Relaxed structures from a DFT study of Bi substituting for Au at the Σ7 (321)[-111] symmetric tilt grain boundary in fcc Au; one Bi atom per 0.32 nm² of boundary, pulled along its normal at 0 K with the lateral lattice held, 44-site bicrystal 5.1 Å across at its narrowest with boundaries 12 Å apart

They can include metastable forms, forms that only their symmetry keeps from distorting, and reference structures, such as a clean host or a free molecule. Many lattices were held, and may come from another functional. Learned potentials proposed many of the starting structures, and made any amorphous part.

A periodic cell (42 Au and 2 Bi atoms), relaxed in RPBE with the lattice held, which leaves a tensile stress of 5.0 GPa along z:
44
Lattice="4.8478 4.5347 0 -2.4239 4.5347 0 0 0 27.5577" pbc="T T T"
Au 3.597 5.756 0.698
Au 1.194 7.407 1.234
Au 1.151 4.515 1.848
Au 1.178 1.608 2.45
Au -1.256 3.239 3.004
Au 3.608 4.847 3.604
Au 1.164 6.455 4.205
Au 1.144 3.564 4.769
Au -1.284 5.167 5.366
Au 3.538 6.788 5.961
Au 3.529 3.87 6.505
Au 1.089 5.463 7.135
Au 1.097 2.563 7.667
Au -1.369 4.188 8.302
Au 3.495 5.796 8.893
Au 1.102 7.424 9.487
Au 1.126 4.535 10.029
Au 1.117 1.636 10.598
Au -1.338 3.239 11.215
Au 1.282 3.624 12.764
Bi 4.086 5.035 12.827
Au 1.284 6.489 13.392
Au -1.193 3.298 14.469
Au 1.203 1.644 15.014
Au 1.255 4.534 15.631
Au 1.233 7.445 16.232
Au 3.665 5.817 16.785
Au -1.198 4.21 17.384
Au 1.25 2.602 17.985
Au 1.27 5.494 18.55
Au 3.7 3.893 19.146
Au -1.121 2.273 19.744
Au -1.112 5.191 20.286
Au 1.331 3.601 20.915
Au 1.326 6.502 21.448
Au 3.796 4.878 22.086
Au -1.067 3.27 22.68
Au 1.329 1.643 23.268
Au 1.309 4.535 23.807
Au 1.311 7.434 24.383
Au 3.773 5.833 25.006
Au 1.127 5.434 26.541
Bi -1.672 4.013 26.62
Au 1.116 2.562 27.156

A periodic cell (42 Au and 2 Bi atoms), relaxed in RPBE with the lattice held, which leaves a tensile stress of 4.0 GPa along z:
44
Lattice="4.8478 4.5347 0 -2.4239 4.5347 0 0 0 29.0746" pbc="T T T"
Au 1.793 2.529 0.105
Au -1.008 2.213 1.029
Au 1.307 5.22 1.444
Au 3.907 3.752 1.733
Au 1.558 2.558 2.949
Au -0.866 4.186 3.299
Au 3.96 5.802 3.942
Au 1.584 7.423 4.574
Au 1.557 4.539 5.107
Au 1.573 1.567 5.701
Au -0.874 3.206 6.282
Au 3.959 4.839 6.854
Au 1.552 6.423 7.476
Au 1.534 3.506 7.978
Au -0.905 5.136 8.584
Au -0.906 2.184 9.264
Au 4.03 3.828 9.817
Au 1.592 5.447 10.39
Au 1.591 2.58 10.799
Au -0.875 4.282 11.498
Au 1.536 4.212 13.107
Bi 4.507 4.37 13.793
Au 0.621 6.537 14.649
Au 3.421 6.847 15.574
Au 1.103 3.844 15.969
Au -1.494 5.308 16.273
Au 0.857 6.49 17.492
Au 3.279 4.867 17.838
Au -1.549 3.253 18.485
Au 0.826 1.633 19.114
Au 0.85 4.518 19.656
Au 0.834 7.492 20.239
Au 3.282 5.853 20.823
Au -1.552 4.221 21.398
Au 0.855 2.638 22.02
Au 0.874 5.556 22.524
Au 3.31 3.927 23.123
Au 3.311 6.881 23.806
Au -1.624 5.237 24.356
Au 0.811 3.616 24.939
Au 0.814 6.485 25.341
Au 3.282 4.784 26.035
Au 0.877 4.86 27.654
Bi -2.099 4.696 28.328

A periodic cell (42 Au and 2 Bi atoms), relaxed in RPBE with the lattice held, which leaves a tensile stress of 5.5 GPa along z:
44
Lattice="4.8478 4.5347 0 -2.4239 4.5347 0 0 0 27.9369" pbc="T T T"
Au 3.586 5.752 0.75
Au 1.207 7.408 1.244
Au 1.153 4.537 1.892
Au 1.183 1.629 2.518
Au -1.252 3.249 3.065
Au 3.612 4.85 3.668
Au 1.171 6.461 4.262
Au 1.147 3.568 4.843
Au -1.284 5.167 5.437
Au 3.535 6.782 6.04
Au 3.526 3.858 6.581
Au 1.08 5.445 7.222
Au 1.087 2.547 7.761
Au -1.378 4.179 8.394
Au 3.478 5.779 8.983
Au 1.091 7.4 9.579
Au 1.126 4.518 10.157
Au 1.094 1.635 10.72
Au -1.335 3.249 11.31
Au 1.289 3.627 12.922
Bi 4.125 5.006 13.002
Au 1.333 6.482 13.657
Au -1.172 3.31 14.71
Au 1.203 1.653 15.214
Au 1.261 4.525 15.862
Au 1.234 7.434 16.489
Au 3.666 5.816 17.033
Au -1.197 4.215 17.634
Au 1.245 2.605 18.23
Au 1.27 5.496 18.813
Au 3.7 3.898 19.406
Au -1.119 2.286 20.009
Au -1.109 5.21 20.55
Au 1.34 3.624 21.191
Au 1.333 6.523 21.731
Au 3.799 4.891 22.364
Au -1.058 3.29 22.951
Au 1.331 1.67 23.547
Au 1.298 4.552 24.126
Au 1.328 7.435 24.689
Au 3.759 5.826 25.279
Au 1.126 5.44 26.89
Bi -1.71 4.056 26.974
Au 1.072 2.583 27.619

A periodic cell (42 Au and 2 Bi atoms), relaxed in RPBE with the lattice held, which leaves a tensile stress of 4.2 GPa along z:
44
Lattice="4.8478 4.5347 0 -2.4239 4.5347 0 0 0 28.1265" pbc="T T T"
Au 3.647 6.237 0.526
Au 1.501 7.901 1.443
Au 1.415 4.9 1.875
Au 1.513 1.993 2.758
Au -0.926 3.623 3.107
Au 3.908 5.276 3.732
Au 1.527 6.897 4.34
Au 1.459 4.028 4.895
Au -0.961 5.603 5.523
Au -0.972 2.697 6.088
Au 3.838 4.312 6.632
Au 1.431 5.924 7.266
Au 1.418 3.034 7.79
Au -1.041 4.668 8.363
Au 3.81 6.243 9.021
Au 1.44 7.876 9.603
Au 1.475 5.009 10.211
Au 1.419 2.135 10.651
Au -1.007 3.801 11.199
Au 1.244 3.818 12.998
Bi 4.178 4.672 13.099
Au 0.903 6.525 14.036
Au -1.223 2.862 14.565
Au 0.923 1.197 15.488
Au 1.006 4.192 15.937
Au 0.913 7.098 16.805
Au 3.353 5.467 17.156
Au -1.483 3.813 17.777
Au 0.897 2.188 18.389
Au 0.965 5.057 18.945
Au 3.383 3.478 19.571
Au 3.396 6.381 20.137
Au -1.417 4.763 20.681
Au 0.99 3.15 21.316
Au 1.005 6.04 21.834
Au 3.462 4.401 22.413
Au -1.389 2.821 23.074
Au 0.979 1.186 23.652
Au 0.947 4.054 24.259
Au 1.002 6.922 24.699
Au 3.427 5.252 25.253
Au 1.179 5.259 27.057
Bi -1.767 4.426 27.179
Au 1.526 2.558 28.117
